Simulation summary

tetragonal barium lanthanum oxide BaLa2O2 (I4/mmm, no. 139) / r²SCAN+rVV10 / La quadrupolar coupling constant CQ (absolute value): 28.5 MHz / highest La NQR frequency: 6.11 MHz / EFG tensor eigenvalue Vzz for O: 0.27 ×10²¹ V/m² / O quadrupolar asymmetry parameter ηQ: 0.00 / O quadrupolar coupling constant CQ (absolute value): 0.168 MHz / highest O NQR frequency: 0.050 MHz
orthorhombic intermetallic VSn2 (Fddd, no. 70) / r²SCAN / lowest-energy plasmon: 15.20 eV
SrIrCuGe2 (I-4m2), 193Ir Mössbauer spectrum / r²SCAN / quadrupolar splitting for Ir: -1.83 mm/s / EFG tensor eigenvalue Vzz for Ir: -11.9 ×10²¹ V/m² / Ir quadrupolar asymmetry parameter ηQ: 0.00
rhombohedral barium selenide Ba4Se3 (R-3m, no. 166) / r²SCAN+rVV10 / N(EF): 0.26 per eV per atom
monoclinic cesium thallium iridium bromide CsTl2IrBr8 (P2/m, no. 10) / r²SCAN+rVV10 / magnitude of ms(Ir) with SOC: 0.04 μ_B / total spin magnetic moment with spin-orbit coupling: 0.09 μB per formula unit
triclinic Sr(OH)Cl·4H2O (P-1, no. 2), valence-band holes / HSE06 + spin-orbit coupling (remark: The holes are so heavy that they may hop rather than move in bands, which the calculation assumes) / thermoelectric power at room temperature and a carrier density of 1e+18 cm⁻³: 760 uV/K / thermoelectric power at room temperature and a carrier density of 1e+19 cm⁻³: 562 uV/K / thermoelectric power at room temperature and a carrier density of 1e+20 cm⁻³: 363 uV/K / thermoelectric power at room temperature and a carrier density of 1e+21 cm⁻³: 160 uV/K
Hg(NO3)(OH) (P21/c), Eu on Hg's site / r²SCAN+rVV10 with HSE06 band edges / transition level ε(0/−) measured down from the CBM: 0.48 eV
monoclinic ZrO2, complex formed by Sr on the Zr site and Cl on the O site / HSE06 / metastable transition level ε(0/−) measured from the VBM: 0.83 eV / metastable transition level ε(0/−) measured down from the CBM: 4.46 eV
orthorhombic SbO(AsO4) (P212121, no. 19), W on the Sb site / r²SCAN with HSE06 band edges (remark: further charges may be stable) / transition level ε(+/0) measured from the VBM: 3.06 eV / transition level ε(+/0) measured down from the CBM: 0.91 eV
scheelite LuNbO4 (I41/a, no. 88), F on the O site / r²SCAN with HSE06 band edges (remark: further charges may be stable) / transition level ε(+/0) measured down from the CBM: 1.09 eV
ErZn12/zinc oxide (10-10) Schottky contact / r²SCAN / interfacial energy per unit area (γ_int): 0.31 J/m^2
orthorhombic copper nickel oxide CuNi3O6 (Cmmm, no. 65) / r²SCAN / mean Cu spin magnetic moment including the spin polarization it induces: 1.06 μ_B
Li3CeNp2S6 (C2/m) / r²SCAN shifted to the HSE06 gap / computed E_onset − Eg: 0.84 eV / optical absorption edge at 10 μm⁻¹ (direct transitions only): 2.34 eV / α_dir(589 nm): 0.83 per μm / theoretical maximum power conversion efficiency of a 0.5 μm thick solar cell from direct absorption: 15.6 %
rhombohedral Hg3HfO2F6 (R-3m, no. 166) / r²SCAN+rVV10 / Hf quadrupolar coupling constant CQ (absolute value): 266 MHz / highest Hf NQR frequency: 57.0 MHz
trigonal CaBiSbO6 (P-31c, no. 163), conduction-band electrons / r²SCAN + spin-orbit coupling / thermoelectric power at 900 K and a carrier density of 1e+21 cm⁻³: -48 uV/K
monoclinic sodium tin bromide NaSn5Br12 (C2/m, no. 12) / HSE06 / largest sphere-integrated Sn moment magnitude: 0.23 μ_B / largest sphere-integrated Br moment magnitude: 0.11 μ_B
AgNb4P2S20 (C2/c) / HSE06 / computed smallest direct band-gap energy Eg,dir: 0.33 eV
monoclinic intermetallic Ca8Ir2Cu (Cm, no. 8), recoil-free γ-ray resonance absorption by iridium-193 / r²SCAN / quadrupolar splitting for Ir: -1.58 mm/s / EFG tensor eigenvalue Vzz for Ir: -10.2 ×10²¹ V/m² / Ir quadrupolar asymmetry parameter ηQ: 0.13
orthorhombic intermetallic Mn3NiRh4 (Pmmm, no. 47) / r²SCAN + spin-orbit coupling / orbital moment per Ni atom (M ∥ c): 0.036 μ_B
orthorhombic Te2SO7 (Pmn21, no. 31) / r²SCAN+rVV10 / ideal polarisation reversal field (upper limit): 46.1 MV/cm
tetragonal intermetallic MnRuIr2 (P4/mmm, no. 123) / r²SCAN + spin-orbit coupling / orbital moment per Ru atom (M ∥ c): 0.063 μ_B / orbital moment per Ir atom (M ∥ c): 0.090 μ_B / ruthenium orbital moment m_orb for S ∥ a: 0.091 μ_B / iridium orbital moment m_orb for S ∥ a: 0.107 μ_B
B-Nb2O5, native Nb interstitial / r²SCAN with HSE06 band edges (remark: further charges may be stable) / transition level ε(5+/4+) measured from the VBM: 3.25 eV / transition level ε(5+/4+) measured down from the CBM: 0.82 eV / transition level ε(3+/2+) measured from the VBM: 3.37 eV / transition level ε(3+/2+) measured down from the CBM: 0.70 eV / transition level ε(2+/+) measured from the VBM: 3.44 eV / transition level ε(2+/+) measured down from the CBM: 0.63 eV
trigonal rubidium plutonium gold antimonide RbPuAu2Sb2 (P-3m1, no. 164), recoil-free γ-ray resonance absorption by antimony-121 / r²SCAN+rVV10 / antimony isomer shift referenced to InSb: 1.02 mm/s / e²qQ for Sb: 10.78 mm/s / EFG tensor eigenvalue Vzz for Sb: -24.6 ×10²¹ V/m² / Sb quadrupolar asymmetry parameter ηQ: 0.05
GeSe on PbI2 / r²SCAN+rVV10 with HSE06 band edges / conduction band step from the bottom layer to the top layer: 1.156 eV
GaSe2 (P1) / r²SCAN+rVV10 / single-axis rms displacement u_rms (Ga, 0 K): 0.046 Å / single-axis rms displacement u_rms (Se, 0 K): 0.046 Å
tetragonal intermetallic Sc4HfCo5 (P4/mmm, no. 123) / r²SCAN + spin-orbit coupling / magnetic anisotropy energy density: -0.038 MJ/m³ / magnetocrystalline anisotropy energy: -0.0073 meV per magnetic atom
rhombohedral intermetallic RhIrPdPt (R3m, no. 160) / r²SCAN / EFG tensor eigenvalue Vzz for Pt: 1.29 ×10²¹ V/m² / Pt quadrupolar asymmetry parameter ηQ: 0.00
Tl2MgHgI6 (R3) / r²SCAN+rVV10 / EFG tensor eigenvalue Vzz for Hg: 48.0 ×10²¹ V/m² / Hg quadrupolar asymmetry parameter ηQ: 0.00
Li2HfZrIr2Ge2 (P-4m2) / r²SCAN / EFG tensor eigenvalue Vzz for Ir: -0.163 ×10²¹ V/m² / Ir quadrupolar asymmetry parameter ηQ: 0.68 / Ir quadrupolar coupling constant CQ (absolute value): 3.21 MHz / highest Ir NQR frequency: 1.72 MHz
CaPtAl6 (P4/mmm) / r²SCAN / interstitial electron count per f.u.: 0.57
inverse spinel CoFe2O4 (Imma, no. 74) / revPBE / E_f: -1.05 eV atom⁻¹; vs lab value: CoFe2O4 (Fd-3m): formation enthalpy -1.61 eV/atom (298 K)
K3Si(NO3)F6 (P63/mmc) / r²SCAN / Frohlich constant for electrons: 14.8